Computed values

Formula & Space group & Case & Method & Remark & Result & experiment \\
\hline
ZnCoFeCr(110) & F$\bar{4}$3m, #216 & 6.1-Å-thick slab & DFT (LDA) & doubtful: it includes the strain energy of another functional's geometry & surface energy 2.4 J/m² & - \\
AuCoSi$_2$ & Pmn2$_1$, #31 & Cu$_{Au}$, doped with 25% copper & WC & doubtful: the average over energy may be far from the value at the Fermi level itself, and can even change the other way & density of states within about 0.4 eV of the Fermi level 0.320 states/eV per atom & - \\
SrS$_2$ & I4/mcm, #140 & P$_{S}$, 1 out of 16 & SevenNet-0 (machine-learned potential) & - & substitution energy 1.2 eV & - \\
monoclinic ZrO2 & P21/c & (010) surface, 10.5 Å film & vdW-DF-cx & - & surface energy 2.7 J/m² & ZrO2 (monoclinic, P21/c): mean surface energy 1.9 J/m² (surface enthalpy, derived from experimental data) \\
AlTlPAs(11$\bar{2}$0) & P3m1, #156 & 10.3-Å-thick slab & DFT-PBEsol & - & ionization energy 5.0 eV & - \\
Al$_3$Ga$_3$As$_3$Sb$_2$P & P31m, #157 & - & r2SCAN+D3(BJ) & - & hole mass (harmonic mean over directions) 0.220 m_e; energy of mixing from GaAlAsSb and GaAlAsP in the P3m1 structure -5.684 meV/atom & - \\
B19 IrW(100) & - & 6.7-Å-thick slab & DFT (LDA) & - & density of states within about 0.2 eV of the Fermi level 0.964 states/eV per atom & - \\
WSiGe(0001) & P3$_2$12, #153 & 6.7-Å-thick slab & DFT-HSE06 & - & computed band gap 0.0 eV & - \\